First-principles data

A Pb-on-In substitution in Au₆In (P4/mmm, tetragonal) (on 1 of 4 sublattice sites) was studied in r²SCAN+SOC, where its energy of substitution equals 1.11 eV. Within PET-OMAD-S (machine-learned potential), Ge substituting for Si in NbNiSi (P4/nmm) (1 in 8) is found to have an energy of substitution of 0.67 eV. A Bi-on-Se substitution in lead diselenide (Pa-3, cubic) (on 1 of 16 sublattice sites) was studied in SCAN+rVV10 (remark: doubtful: it includes the strain energy of another functional's geometry), where its energy of substitution equals 0.90 eV. Hg substituting for Zn (site 2 of 5) in Cd2Zn5Te7 (P1) (1 in 10) was studied in r²SCAN, where its energy of substitution equals 0.78 eV. Within optPBE-vdW, Sn substituting for Al in HfRhAl (Pnma) (1 in 8) (remark: doubtful: it includes the strain energy of another functional's geometry) is found to have an energy of substitution of 0.98 eV. Ti substituting for Mo (site 3 of 3) in Ta6WMo5 (C2/m) (1 in 10) was studied in r²SCAN, where its energy of substitution equals 0.42 eV. An As-on-Se substitution (site 2 of 3) in ZrPt₂S₃Se₃ (P3m1, trigonal) (on 1 of 12 sublattice sites) was studied in HSE06+D3(BJ) (remark: doubtful: it includes the strain energy of another functional's geometry), where its energy of substitution equals 0.51 eV. Within HSE, Cd substituting for Li in LiBa2AgP2 (P-6m2) (1 in 4) is found to have an energy of substitution of 1.35 eV. A Zn-on-Bi substitution in tetragonal scheelite bismuth vanadate (I4₁/a, tetragonal) (on 1 of 4 sublattice sites) was studied in BEEF-vdW, where its energy of substitution equals 2.55 eV. A Ga-on-Sn substitution (site 2 of 3) in Ir₅Sn₇ (I4mm, tetragonal) (on 1 of 21 sublattice sites) was studied in HSE (remark: doubtful: it includes the strain energy of another functional's geometry), where its energy of substitution equals 0.09 eV. Nb substituting for Sr (10-fold site) in Sr3V2O8 (R-3m) (1 in 6) was studied in r²SCAN, where its energy of substitution equals 5.80 eV. An I-on-Te substitution (next to 1 Nb and 2 W) in NbW₂MoTe₈ (Pmm2, orthorhombic) (on 1 of 16 sublattice sites) was studied in r²SCAN+rVV10, where its energy of substitution equals -0.22 eV. A Zr-on-Cu substitution in ilmenite-type CuVO₃ (R-3, rhombohedral) (on 1 of 8 sublattice sites) was studied in r²SCAN+D3(BJ)-ATM (remark: doubtful: it includes the strain energy of another functional's geometry), where its energy of substitution equals -6.16 eV. An As-on-Te substitution (site 1 of 2) in Ag₂Ga₂STe₃ (C2, monoclinic) (on 1 of 12 sublattice sites) was studied in DFT-LDA (remark: doubtful: it includes the strain energy of another functional's geometry), where its energy of substitution equals 0.92 eV. A Ti-on-Sc substitution in BaSc₂Pt₂ (I4/mmm, tetragonal) (on 1 of 10 sublattice sites) was studied in GGA-PBEsol, where its energy of substitution equals 0.76 eV. Within GGA-PBEsol, a Ca-on-La substitution in La₂Cu₂O₅ (Pbam, orthorhombic) (on 1 of 8 sublattice sites) is found to have an energy of substitution of 1.90 eV. A Te-on-P substitution in W₃P (C2, monoclinic) (on 1 of 8 sublattice sites) was studied in DFT-LDA (remark: doubtful: it includes the strain energy of another functional's geometry), where its energy of substitution equals 4.65 eV. A Sb-on-Cd substitution in hawleyite (cadmium sulfide) (on 1 of 16 sublattice sites) was studied in r²SCAN, where its energy of substitution equals 3.31 eV. A Pd-on-Ni substitution in TaNi (P6₃/mmc, hexagonal) (on 1 of 18 sublattice sites) was studied in r²SCAN, where its energy of substitution equals 0.24 eV. Within GGA-PBEsol, a Sn-on-Bi substitution in TlCu₂BiCl₆ (R-3, rhombohedral) (on 1 of 4 sublattice sites) is found to have an energy of substitution of 0.21 eV. A Zn-on-Al substitution in Nb₂Al (I4/mcm, tetragonal) (on 1 of 16 sublattice sites) was studied in MS-B86bl (remark: doubtful: it includes the strain energy of another functional's geometry), where its energy of substitution equals 0.39 eV. Within r²SCAN, Cd substituting for In in SrIn2P2 (R-3m) (1 in 14) (remark: doubtful) is found to have an energy of substitution of 0.56 eV. Within optB86b-vdW, a Zn-on-Al substitution in Cu₂GaAlSe₄ (I-42m, tetragonal) (on 1 of 5 sublattice sites) (remark: doubtful: it includes the strain energy of another functional's geometry) is found to have an energy of substitution of 0.77 eV. A S-on-Sb substitution in HgSbP (P3m1, trigonal) (on 1 of 9 sublattice sites) was studied in PET-OMAD-S (machine-learned potential), where its energy of substitution equals 0.56 eV. Within BEEF-vdW, Ni substituting for Se (site 1 of 3) in HfSe3 (P21/m) (1 in 24) (remark: doubtful: it includes the strain energy of another functional's geometry) is found to have an energy of substitution of 0.83 eV. Si substituting for Ga (site 4 of 7) in Ga7N3P4 (Cm) (1 in 21) was studied in SOGGA, where its energy of substitution equals -0.33 eV. A Sb-on-In substitution in yttrium indium oxide (P6₃cm, hexagonal) (on 1 of 6 sublattice sites) was studied in r²SCAN+rVV10, where its energy of substitution equals 2.21 eV. Within r²SCAN+D3(BJ), an Y-on-Nb substitution (site 2 of 2) in niobium diselenide (P6₃/mmc, hexagonal) (on 1 of 12 sublattice sites) is found to have an energy of substitution of -0.75 eV. A Mg-on-In substitution (next to 4 Ga and 8 In) in In₆GaBi (P4/mmm, tetragonal) (on 1 of 24 sublattice sites) was studied in PET-MAD-S 1.6 (machine-learned potential), where its energy of substitution equals -0.32 eV. Within r²SCAN+D3(BJ), a Pb-on-Sb substitution (site 2 of 2) in AuSb₄Te₇ (P-3m1, trigonal) (on 1 of 12 sublattice sites) is found to have an energy of substitution of -0.52 eV. Within HSE06+D3(BJ), a Mg-on-Ti substitution in titanium disulfide (P-3m1, trigonal) (on 1 of 9 sublattice sites) (remark: doubtful: it includes the strain energy of another functional's geometry) is found to have an energy of substitution of 3.51 eV. A Pb-on-Al substitution (site 2 of 2) in defect chalcopyrite zinc aluminum telluride (on 1 of 10 sublattice sites) was studied in GGA-PBEsol, where its energy of substitution equals 1.39 eV.